Calculated properties

rev-vdW-DF2 run on Au1 Ba1 Lu1 Se3 (space group No. 63) finished: formation energy from the elements = -1.49 eV atom⁻¹
r2SCAN run on Ba1 Bi1 Pd1 (space group No. 62) finished: net magnetic moment μ = 0.00 μ_B/atom
PBE run on Fe1 H7 Mn1 Na1 (space group No. 160) finished: net magnetic moment μ = 0.00 μ_B/atom
r2SCAN run on In4SbP3 (space group I-42m) finished: net magnetic moment μ = 0.00 μ_B/atom
HSE06 run on LiPbF3 (space group R3c) finished: calculated VBM–CBM gap = 5.57 eV
r2SCAN run on La2GaGe2 (space group Immm) finished: atomic volume = 24.9 Å³ per atom
r2SCAN run on LaB2N3 (space group Cmc21) finished: calculated smallest valence-to-conduction band separation at the same k-point = 2.75 eV
r2SCAN+U run on Ni9Fe4O15 (space group P3) finished: ρ_calc = 6.09 g/cm3
HSE06 run on Be1 K2 O4 Si1 (space group No. 82) finished: calculated VBM–CBM gap = 6.64 eV
r2SCAN run on BaCaTc2O6 (space group Pmn21) finished: atomic volume = 12.5 Å³ per atom
r2SCAN run on Fe3 Mo1 N4 (space group No. 221) finished: highest magnetic moment on any atom = 3.44 μ_B, magnetization = 0.00 T, magnitude of the spin polarization at the Fermi level = 0.0 %, energy by which FM order is favored over the best competing order = -237 meV per magnetic atom
r2SCAN+U run on Cr1 Nb1 O4 (space group No. 109) finished: ρ_calc = 5.31 g/cm3, E_compound − E_competing phases = 8 meV/atom
HSE06+D3 run on 1T-GeS2, spin-unpolarized finished: calculated VBM–CBM gap = 1.47 eV; vs lab value: GeS2 (amorphous): optical gap 3.07 eV
the RPA on the volume (on PBEsol's orbitals) run on Cd1 F6 Hg1 Sr1 (space group No. 190) finished: volume in the random-phase approximation = 12.87 Å³ per atom
PET-MAD, by classical dynamics run on Cu1 K1 S1 (space group No. 62), element: K, temperature: 800, vacancies: 2 finished: log₁₀ of the potassium self-diffusion coefficient (or its upper limit) from molecular dynamics with a universal machine-learning potential at 800 K with 2% of K sites vacant = -5.85 cm²/s, log σ_ion (or upper bound) for K from uMLIP MD at T = 800 K and 2% K-site vacancy concentration = -1.20 S/cm, activation energy for K diffusion with 2% K vacancies from MD with a universal potential = 0.28 eV
r2SCAN run on CaTa2C3 (space group P-3m1) finished: ρ_calc = 9.70 g/cm3, atomisation energy per atom = 7.23 eV atom⁻¹, DOS at the Fermi level = 0.161 per eV per atom